Relaxed structures from a DFT study of an N vacancy near the interface of pseudomorphic Al0.5Ga0.5N on GaN(0001)

They can include metastable forms and reference structures, such as a clean host or a free molecule. Learned potentials proposed many of the starting structures, and made any amorphous part.

A periodic cell (Al80Ga240N319, charge +1), relaxed in HSE06:
639
Lattice="12.7344 11.0283 0 -12.7344 11.0283 0 0 0 25.6158" pbc="T T T"
N 0.002 1.839 0.729
N -4.778 4.594 0.681
N -1.59 4.596 0.727
N 1.589 4.594 0.684
N 4.776 4.596 0.728
N -6.37 7.352 0.682
N -3.182 7.353 0.726
N -0.003 7.351 0.682
N 3.184 7.353 0.727
N 6.364 7.351 0.682
N -11.141 10.111 0.729
N -7.962 10.109 0.683
N -4.775 10.111 0.727
N -1.595 10.108 0.681
N 1.593 10.111 0.726
N 4.773 10.108 0.681
N 7.96 10.111 0.726
N 11.14 10.109 0.683
N -9.554 12.865 0.684
N -6.367 12.868 0.728
N -3.187 12.865 0.682
N 0.001 12.868 0.726
N 3.181 12.866 0.681
N 6.369 12.868 0.726
N 9.549 12.865 0.682
N -4.779 15.622 0.682
N -1.591 15.625 0.726
N 1.589 15.623 0.681
N 4.777 15.625 0.726
N -3.182 18.382 0.726
N -0.003 18.38 0.682
N 3.185 18.383 0.727
Ga -3.189 3.674 1.335
Ga 3.178 3.674 1.337
Ga -4.781 6.431 1.334
Ga -1.588 6.436 1.348
Ga 1.586 6.43 1.335
Ga 4.779 6.436 1.349
Ga -6.373 9.188 1.335
Ga -3.179 9.193 1.348
Ga -0.006 9.188 1.334
Ga 3.188 9.194 1.347
Ga 6.361 9.188 1.334
Ga 9.555 9.194 1.348
Ga -7.965 11.945 1.337
Ga -1.597 11.945 1.334
Ga 4.77 11.945 1.333
Ga 11.137 11.945 1.336
Ga -4.771 11.95 1.349
Ga 1.596 11.951 1.347
Ga 7.963 11.951 1.348
Ga -6.363 14.707 1.349
Ga -3.189 14.702 1.334
Ga 0.004 14.708 1.347
Ga 3.178 14.702 1.333
Ga 6.371 14.708 1.347
Ga -4.781 17.459 1.334
Ga -1.588 17.465 1.348
Ga 1.586 17.459 1.335
Ga 4.78 17.465 1.348
Ga -0.006 20.216 1.336
Ga 0.004 3.679 1.35
Ga -9.547 9.194 1.35
Ga -11.138 11.951 1.351
N -3.186 3.675 3.297
N 0.001 3.677 3.308
N 3.18 3.674 3.3
N -4.779 6.432 3.296
N -1.591 6.434 3.305
N 1.589 6.431 3.298
N 4.776 6.434 3.306
N -9.55 9.192 3.308
N -6.371 9.19 3.298
N -3.183 9.191 3.304
N -0.003 9.189 3.296
N 3.184 9.191 3.304
N 6.364 9.189 3.296
N 9.552 9.192 3.305
N -11.142 11.949 3.309
N -7.963 11.946 3.3
N -4.776 11.949 3.306
N -1.595 11.946 3.296
N 1.592 11.948 3.303
N 4.772 11.946 3.295
N 7.96 11.949 3.304
N 11.14 11.946 3.299
N -6.367 14.705 3.307
N -3.187 14.703 3.296
N 0.001 14.706 3.304
N 3.181 14.704 3.295
N 6.368 14.706 3.304
N -4.779 17.46 3.296
N -1.591 17.463 3.304
N 1.589 17.461 3.297
N 4.776 17.463 3.305
N -0.003 20.218 3.299
Ga -0.003 1.838 3.933
Ga -4.776 4.596 3.933
Ga -1.594 4.595 3.931
Ga 1.592 4.596 3.937
Ga 4.773 4.595 3.933
Ga -6.368 7.353 3.934
Ga -3.186 7.352 3.93
Ga 0 7.353 3.934
Ga 3.181 7.352 3.93
Ga 6.367 7.353 3.933
Ga -11.145 10.108 3.933
Ga -7.959 10.11 3.937
Ga -4.777 10.109 3.931
Ga -1.592 10.11 3.933
Ga 1.59 10.109 3.929
Ga 4.775 10.11 3.933
Ga 7.956 10.109 3.929
Ga 11.142 10.11 3.935
Ga -9.551 12.867 3.937
Ga -6.369 12.866 3.933
Ga -3.184 12.867 3.933
Ga -0.002 12.866 3.929
Ga 3.183 12.867 3.933
Ga 6.365 12.866 3.929
Ga 9.55 12.867 3.934
Ga -4.775 15.624 3.933
Ga -1.594 15.623 3.929
Ga 1.592 15.624 3.933
Ga 4.773 15.623 3.93
Ga -3.186 18.38 3.93
Ga 0 18.381 3.934
Ga 3.182 18.38 3.931
N -0.002 1.837 5.897
N -4.777 4.595 5.893
N -1.593 4.594 5.894
N 1.591 4.594 5.899
N 4.772 4.593 5.896
N -6.369 7.352 5.894
N -3.185 7.351 5.891
N -0.001 7.352 5.894
N 3.182 7.352 5.892
N 6.365 7.352 5.893
N -11.145 10.109 5.897
N -7.961 10.11 5.899
N -4.777 10.109 5.892
N -1.593 10.109 5.893
N 1.59 10.109 5.89
N 4.774 10.11 5.892
N 7.957 10.109 5.891
N 11.141 10.109 5.897
N -9.553 12.866 5.9
N -6.371 12.865 5.896
N -3.185 12.866 5.893
N -0.002 12.866 5.89
N 3.182 12.867 5.892
N 6.365 12.866 5.891
N 9.55 12.866 5.895
N -4.777 15.623 5.893
N -1.594 15.623 5.891
N 1.59 15.624 5.893
N 4.773 15.623 5.891
N -3.186 18.38 5.891
N -0.002 18.381 5.895
N 3.181 18.381 5.894
Ga -3.186 3.676 6.523
Ga -0.003 3.676 6.525
Ga 3.183 3.675 6.528
Ga -4.776 6.433 6.523
Ga -1.594 6.433 6.523
Ga 1.59 6.435 6.524
Ga 4.773 6.434 6.523
Ga -9.553 9.189 6.525
Ga -6.367 9.19 6.524
Ga -3.185 9.19 6.523
Ga -0.001 9.191 6.523
Ga 3.181 9.191 6.522
Ga 6.365 9.19 6.522
Ga 9.547 9.189 6.522
Ga -11.145 11.947 6.524
Ga -7.961 11.948 6.528
Ga -4.776 11.946 6.523
Ga -1.592 11.947 6.523
Ga 1.59 11.947 6.522
Ga 4.773 11.948 6.523
Ga 7.955 11.947 6.522
Ga 11.14 11.947 6.524
Ga -6.368 14.704 6.524
Ga -3.184 14.704 6.523
Ga -0.002 14.703 6.522
Ga 3.182 14.704 6.523
Ga 6.365 14.704 6.523
Ga -4.777 17.461 6.522
Ga -1.595 17.46 6.522
Ga 1.59 17.46 6.523
Ga 4.774 17.46 6.523
Ga -0.002 20.217 6.524
N -3.186 3.676 8.484
N -0.002 3.673 8.493
N 3.181 3.671 8.495
N -4.777 6.433 8.483
N -1.594 6.432 8.486
N 1.59 6.433 8.484
N 4.772 6.432 8.486
N -9.555 9.191 8.493
N -6.369 9.19 8.484
N -3.185 9.189 8.485
N -0.002 9.19 8.482
N 3.181 9.19 8.484
N 6.364 9.19 8.482
N 9.547 9.189 8.484
N -11.146 11.946 8.495
N -7.965 11.949 8.495
N -4.778 11.946 8.486
N -1.593 11.947 8.482
N 1.59 11.947 8.484
N 4.773 11.947 8.482
N 7.956 11.947 8.484
N 11.141 11.947 8.489
N -6.369 14.704 8.487
N -3.185 14.704 8.482
N -0.002 14.704 8.484
N 3.182 14.704 8.482
N 6.365 14.704 8.485
N -4.778 17.461 8.482
N -1.595 17.461 8.485
N 1.59 17.461 8.484
N 4.773 17.462 8.486
N -0.002 20.218 8.489
Ga -0.005 1.836 9.112
Ga -4.778 4.596 9.113
Ga -1.597 4.596 9.115
Ga 1.59 4.599 9.113
Ga 4.775 4.596 9.115
Ga -6.367 7.351 9.113
Ga -3.187 7.351 9.116
Ga -0.001 7.354 9.113
Ga 3.18 7.353 9.115
Ga 6.366 7.353 9.112
Ga -11.148 10.107 9.112
Ga -7.957 10.107 9.113
Ga -4.776 10.107 9.115
Ga -1.592 10.11 9.113
Ga 1.589 10.109 9.116
Ga 4.773 10.11 9.113
Ga 7.953 10.108 9.114
Ga 11.137 10.107 9.11
Ga -9.557 12.864 9.118
Ga -6.367 12.867 9.115
Ga -3.183 12.866 9.112
Ga -0.003 12.865 9.116
Ga 3.182 12.867 9.113
Ga 6.362 12.866 9.115
Ga 9.545 12.868 9.111
Ga -4.774 15.624 9.113
Ga -1.595 15.621 9.115
Ga 1.591 15.622 9.113
Ga 4.772 15.622 9.116
Ga -3.188 18.378 9.114
Ga -0.002 18.376 9.111
Ga 3.18 18.376 9.115
N -0.005 1.831 11.096
N -4.775 4.596 11.072
N -1.595 4.59 11.08
N 1.592 4.596 11.075
N 4.771 4.591 11.081
N -3.187 7.349 11.078
N -6.367 7.353 11.072
N 0 7.353 11.072
N 3.179 7.351 11.078
N 6.367 7.353 11.072
N -11.152 10.11 11.096
N -7.958 10.11 11.075
N -4.779 10.107 11.078
N -1.591 10.11 11.072
N 1.587 10.108 11.077
N 4.775 10.111 11.072
N 7.952 10.108 11.076
N 11.138 10.108 11.071
N -9.566 12.858 11.112
N -6.373 12.865 11.081
N -3.183 12.867 11.072
N -0.004 12.865 11.077
N 3.183 12.868 11.072
N 6.362 12.866 11.077
N 9.549 12.867 11.072
N -4.775 15.624 11.072
N -1.596 15.621 11.077
N 1.592 15.625 11.072
N 4.77 15.623 11.078
N -3.189 18.377 11.077
N -0.001 18.38 11.072
N 3.177 18.381 11.08
Ga -3.191 3.675 11.712
Ga 0 3.683 11.697
Ga 3.179 3.685 11.706
Ga -4.779 6.431 11.713
Ga -1.591 6.435 11.701
Ga 1.587 6.438 11.713
Ga 4.776 6.438 11.699
Ga -9.546 9.188 11.697
Ga -6.366 9.186 11.713
Ga -3.181 9.19 11.703
Ga -0.004 9.19 11.714
Ga 3.183 9.193 11.703
Ga 6.36 9.189 11.713
Ga 9.543 9.187 11.701
Ga -11.159 11.938 11.701
Ga -7.954 11.94 11.706
Ga -4.77 11.946 11.699
Ga -1.594 11.945 11.714
Ga 1.592 11.948 11.703
Ga 4.77 11.946 11.714
Ga 7.953 11.947 11.701
Ga 11.124 11.939 11.705
Ga -6.363 14.707 11.701
Ga -3.186 14.702 11.713
Ga 0 14.704 11.703
Ga 3.179 14.702 11.714
Ga 6.366 14.706 11.703
Ga -4.78 17.46 11.713
Ga -1.595 17.459 11.701
Ga 1.587 17.457 11.712
Ga 4.776 17.462 11.702
Ga -0.018 20.208 11.705
N -3.213 3.657 13.681
N 0.046 3.671 13.655
N 3.155 3.663 13.679
N -4.807 6.416 13.682
N -1.557 6.442 13.658
N 1.561 6.411 13.682
N 4.805 6.455 13.656
N -9.532 9.234 13.655
N -6.402 9.176 13.682
N -3.152 9.205 13.658
N -0.031 9.17 13.682
N 3.212 9.208 13.658
N 6.335 9.174 13.681
N 9.577 9.208 13.656
N -7.985 11.93 13.679
N -1.621 11.929 13.682
N 4.744 11.931 13.682
N 11.113 11.923 13.676
N -4.741 11.962 13.656
N 1.622 11.966 13.658
N 7.989 11.965 13.657
N -6.336 14.723 13.659
N -3.214 14.687 13.682
N 0.03 14.724 13.658
N 3.152 14.689 13.682
N 6.396 14.725 13.658
N -4.808 17.444 13.682
N 1.56 17.449 13.681
N -1.563 17.482 13.657
N 4.801 17.488 13.658
N -0.037 20.207 13.676
Ga -0.02 1.831 14.267
Al -4.779 4.596 14.263
Ga -1.594 4.593 14.278
Al 1.59 4.6 14.268
Ga 4.798 4.618 14.28
Al -6.369 7.352 14.264
Ga -3.181 7.351 14.277
Al -0.001 7.352 14.264
Ga 3.184 7.358 14.278
Al 6.367 7.357 14.264
Ga -11.16 10.097 14.267
Al -7.956 10.107 14.268
Ga -4.769 10.107 14.278
Al -1.592 10.108 14.264
Ga 1.593 10.112 14.277
Al 4.772 10.11 14.264
Ga 7.956 10.111 14.277
Al 11.129 10.103 14.264
Al -9.427 12.938 14.299
Ga -6.336 12.874 14.281
Al -3.179 12.866 14.264
Ga 0.003 12.868 14.277
Al 3.181 12.867 14.264
Ga 6.366 12.87 14.277
Al 9.539 12.869 14.264
Al -4.771 15.626 14.265
Ga -1.589 15.624 14.277
Al 1.59 15.622 14.263
Ga 4.775 15.627 14.277
Ga -3.184 18.381 14.277
Al -0.004 18.372 14.264
Ga 3.181 18.38 14.278
N -9.585 12.847 16.146
N 0.041 1.847 16.21
N -4.807 4.576 16.158
N -1.559 4.607 16.231
N 1.561 4.577 16.158
N 4.804 4.611 16.234
N -6.4 7.335 16.159
N -0.032 7.332 16.159
N 6.334 7.334 16.159
N -3.154 7.367 16.234
N 3.212 7.369 16.235
N -11.115 10.141 16.21
N -7.99 10.093 16.158
N -4.746 10.126 16.234
N -1.625 10.091 16.159
N 1.62 10.126 16.235
N 4.742 10.091 16.159
N 7.987 10.127 16.234
N 11.108 10.091 16.155
N -3.216 12.848 16.159
N 3.151 12.849 16.159
N 9.521 12.847 16.157
N -6.339 12.883 16.234
N 0.028 12.884 16.235
N 6.397 12.884 16.234
N -4.808 15.605 16.159
N -1.563 15.642 16.234
N 1.559 15.608 16.159
N 4.803 15.643 16.234
N -3.156 18.398 16.234
N -0.032 18.367 16.157
N 3.21 18.404 16.231
Ga -3.194 3.671 16.806
Al 0.008 3.684 16.797
Ga 3.173 3.688 16.815
Ga -4.784 6.428 16.805
Al -1.586 6.437 16.8
Ga 1.582 6.435 16.807
Al 4.781 6.442 16.803
Al -9.541 9.194 16.797
Ga -6.371 9.182 16.807
Al -3.176 9.192 16.801
Ga -0.009 9.187 16.805
Al 3.188 9.196 16.801
Ga 6.356 9.187 16.806
Al 9.551 9.192 16.801
Ga -7.954 11.933 16.815
Al -4.765 11.949 16.803
Ga -1.6 11.942 16.805
Ga 4.765 11.943 16.805
Ga 11.127 11.937 16.803
Al -11.137 11.951 16.801
Al 1.597 11.952 16.8
Al 7.962 11.951 16.8
Al -6.358 14.71 16.804
Ga -3.191 14.7 16.806
Al 0.005 14.708 16.8
Ga 3.174 14.7 16.805
Al 6.371 14.709 16.8
Ga -4.785 17.457 16.806
Al -1.588 17.465 16.801
Ga 1.582 17.456 16.806
Al 4.781 17.466 16.8
Ga -0.018 20.212 16.803
N 0.036 3.692 18.686
N -1.557 6.451 18.692
N 4.809 6.452 18.694
N -9.52 9.215 18.686
N -3.15 9.21 18.693
N 3.218 9.21 18.694
N 9.586 9.212 18.692
N -11.106 11.969 18.686
N -4.742 11.968 18.694
N 1.626 11.968 18.694
N 7.995 11.968 18.692
N -6.333 14.724 18.694
N 0.034 14.726 18.693
N 6.401 14.726 18.693
N -1.557 17.484 18.693
N 4.808 17.485 18.692
N -3.214 3.658 18.761
N 3.152 3.656 18.761
N -4.808 6.416 18.762
N 1.56 6.413 18.762
N -6.401 9.174 18.762
N -0.032 9.171 18.763
N 6.336 9.172 18.763
N -7.992 11.931 18.761
N -1.624 11.929 18.763
N 4.744 11.93 18.762
N 11.115 11.931 18.756
N -3.215 14.687 18.763
N 3.152 14.688 18.762
N -4.807 17.444 18.763
N 1.56 17.446 18.761
N -0.028 20.205 18.756
Ga 0.009 1.844 19.338
Al -4.782 4.593 19.333
Ga -1.583 4.6 19.334
Al 1.584 4.593 19.335
Ga 4.787 4.602 19.338
Al -6.373 7.349 19.334
Al -0.006 7.349 19.334
Ga -3.175 7.357 19.335
Ga 3.192 7.359 19.336
Al 6.362 7.35 19.335
Ga -11.134 10.116 19.338
Al -7.965 10.105 19.335
Ga -4.766 10.114 19.336
Al -1.598 10.106 19.334
Ga 1.6 10.115 19.335
Al 4.769 10.107 19.334
Ga 7.967 10.115 19.335
Al 11.137 10.107 19.333
Al -9.556 12.864 19.338
Ga -6.356 12.873 19.338
Al -3.188 12.864 19.334
Ga 0.009 12.872 19.334
Al 3.178 12.864 19.333
Ga 6.375 12.873 19.334
Al 9.545 12.864 19.333
Al -4.78 15.621 19.335
Ga -1.583 15.629 19.335
Al 1.586 15.621 19.333
Ga 4.783 15.63 19.334
Ga -3.175 18.386 19.335
Al -0.005 18.378 19.333
Ga 3.191 18.387 19.334
N -4.81 4.575 21.224
N 1.557 4.574 21.224
N -6.403 7.333 21.224
N -0.035 7.332 21.225
N 6.332 7.332 21.225
N -7.996 10.09 21.224
N -1.627 10.089 21.225
N 4.74 10.089 21.225
N 11.109 10.091 21.222
N -9.587 12.846 21.225
N -3.22 12.847 21.225
N 3.148 12.847 21.224
N 9.518 12.846 21.223
N -4.811 15.604 21.226
N 1.556 15.605 21.224
N -0.035 18.363 21.223
N 0.032 1.856 21.293
N -1.56 4.612 21.293
N 4.805 4.612 21.295
N -3.153 7.37 21.294
N 3.214 7.37 21.295
N -11.112 10.129 21.293
N -4.746 10.127 21.295
N 1.622 10.127 21.294
N 7.99 10.128 21.294
N -6.338 12.884 21.295
N 0.03 12.885 21.294
N 6.398 12.885 21.294
N -1.562 15.643 21.294
N 4.806 15.643 21.294
N -3.153 18.399 21.294
N 3.214 18.401 21.293
Ga -3.194 3.671 21.864
Al 0.005 3.68 21.868
Ga 3.173 3.671 21.868
Ga -4.786 6.428 21.865
Al -1.586 6.436 21.866
Ga 1.581 6.428 21.866
Al 4.78 6.437 21.867
Al -9.546 9.194 21.868
Ga -6.377 9.185 21.865
Al -3.178 9.194 21.866
Ga -0.01 9.185 21.864
Al 3.189 9.194 21.866
Ga 6.357 9.185 21.865
Al 9.556 9.194 21.866
Ga -7.969 11.942 21.868
Ga -1.602 11.942 21.865
Ga 4.765 11.942 21.864
Ga 11.132 11.942 21.866
Al -11.137 11.951 21.87
Al -4.77 11.951 21.867
Al 1.597 11.951 21.865
Al 7.964 11.951 21.866
Al -6.362 14.708 21.868
Ga -3.194 14.699 21.865
Al 0.005 14.709 21.866
Ga 3.173 14.7 21.864
Al 6.372 14.708 21.865
Ga -4.786 17.456 21.865
Al -1.587 17.466 21.866
Ga 1.581 17.457 21.864
Al 4.78 17.466 21.866
Ga -0.011 20.214 21.866
N -3.217 3.657 23.822
N 0.035 3.696 23.761
N 3.149 3.656 23.824
N -4.81 6.414 23.822
N 1.558 6.413 23.823
N -1.557 6.453 23.76
N 4.81 6.453 23.761
N -9.516 9.212 23.761
N -6.402 9.172 23.823
N -3.149 9.211 23.76
N -0.034 9.171 23.822
N 3.219 9.211 23.76
N 6.333 9.171 23.822
N 9.587 9.212 23.76
N -7.994 11.928 23.824
N -1.626 11.928 23.822
N 4.741 11.928 23.822
N 11.109 11.929 23.823
N -11.108 11.968 23.762
N -4.741 11.968 23.761
N 1.627 11.968 23.76
N 7.995 11.969 23.76
N -6.333 14.725 23.761
N -3.218 14.686 23.823
N 0.035 14.726 23.76
N 3.149 14.686 23.822
N 6.402 14.726 23.76
N -4.809 17.443 23.823
N 1.558 17.444 23.822
N -1.556 17.483 23.76
N 4.81 17.483 23.76
N -0.034 20.201 23.823
Ga 0.005 1.842 24.393
Al -4.779 4.594 24.398
Ga -1.587 4.599 24.391
Al 1.588 4.593 24.401
Ga 4.781 4.599 24.392
Al -6.372 7.351 24.399
Ga -3.179 7.356 24.39
Al -0.004 7.35 24.399
Ga 3.189 7.356 24.39
Al 6.363 7.351 24.399
Ga -11.137 10.113 24.393
Al -7.963 10.108 24.401
Ga -4.77 10.113 24.391
Al -1.596 10.108 24.398
Ga 1.597 10.113 24.389
Al 4.771 10.108 24.398
Ga 7.964 10.113 24.39
Al 11.139 10.108 24.4
Al -9.555 12.865 24.402
Ga -6.362 12.87 24.392
Al -3.188 12.865 24.399
Ga 0.005 12.87 24.389
Al 3.18 12.865 24.398
Ga 6.372 12.87 24.389
Al 9.547 12.865 24.399
Al -4.779 15.622 24.399
Ga -1.586 15.627 24.39
Al 1.588 15.622 24.398
Ga 4.78 15.627 24.389
Ga -3.178 18.385 24.39
Al -0.004 18.379 24.399
Ga 3.189 18.384 24.391
